unimolecular decomposition of MoHCl3(g) to MoCl3(g) and H(g) | CCSD(T)//ωB97X-D3(BJ) (remark: not checked against measurements) | bond dissociation energy at 0 K: 2.40 eV
gas-phase dissociation GeF4(NHMe2) → GeF3(NHMe2) + F | PBE0-D3(BJ)//ωB97X-D3(BJ) (remark: not checked against measurements) | bond dissociation energy at 0 K: 5.11 eV
unimolecular decomposition of SbCl2(SH)(g) to SbCl(SH)(g) and Cl(g) | PBE0-D3(BJ)//ωB97X-D3(BJ) (remark: not checked against measurements) | bond dissociation energy at 0 K: 3.34 eV
gas-phase dissociation GeH3(NEtMe) → GeH3 + NEtMe | PBE0-D3(BJ)//ωB97X-D3(BJ) (remark: not checked against measurements) | bond dissociation energy at 0 K: 2.83 eV
gas-phase dissociation TaO(OMe) → TaO + OCH3 | ωB97M-V//ωB97X-D3(BJ) (remark: not checked against measurements; spin-contaminated) | bond dissociation energy at 0 K: 4.54 eV
unimolecular decomposition of VO2Cl(g) to VO2(g) and Cl(g) | r²SCAN-D4//ωB97X-D3(BJ) (remark: not checked against measurements) | bond dissociation energy at 0 K: 4.48 eV
the gas-phase dissociation AlH(NHtBu) → Al(NHtBu) + H | CCSD(T)//ωB97X-D3(BJ) (remark: not checked against measurements) | bond dissociation energy at 0 K: 1.76 eV
unimolecular decomposition of TiF4(g) to TiF3(g) and F(g) | CCSD(T)//ωB97X-D3(BJ) (remark: not checked against measurements) | bond dissociation energy at 0 K: 5.76 eV
gas-phase dissociation GeHMe2Cl → GeMe2Cl + H | r²SCAN-D4//ωB97X-D3(BJ) (remark: not checked against measurements) | bond dissociation energy at 0 K: 3.39 eV
gas-phase dissociation WO2Me → W(O)Me + O | PBE0-D3(BJ)//ωB97X-D3(BJ) (remark: not checked against measurements) | bond dissociation energy at 0 K: 7.27 eV
unimolecular decomposition of GeH3(OH)(g) to GeH2(OH)(g) and H(g) | CCSD(T)//ωB97X-D3(BJ) (remark: not checked against measurements) | bond dissociation energy at 0 K: 3.56 eV
the gas-phase dissociation WCl(OH) → WCl + OH | CCSD(T)//ωB97X-D3(BJ) (remark: not checked against measurements; a ground state's spin is unsure) | bond dissociation energy at 0 K: 5.11 eV
the gas-phase dissociation YH(NHMe)2 → Y(NHMe)2 + H | ωB97M-V//ωB97X-D3(BJ) (remark: not checked against measurements) | bond dissociation energy at 0 K: 3.14 eV
gas-phase dissociation SeCl(NMe2) → SeCl + NMe2 | ωB97M-V//ωB97X-D3(BJ) (remark: not checked against measurements) | bond dissociation energy at 0 K: 2.29 eV
gas-phase dissociation ZnCpCl → ZnCp + Cl | PBE0-D3(BJ)//ωB97X-D3(BJ) (remark: not checked against measurements) | bond dissociation energy at 0 K: 4.32 eV
unimolecular decomposition of PH2(NH2)(g) to PH(NH2)(g) and H(g) | CCSD(T)//ωB97X-D3(BJ) (remark: not checked against measurements; a structure keeps a stray imaginary mode) | bond dissociation energy at 0 K: 3.18 eV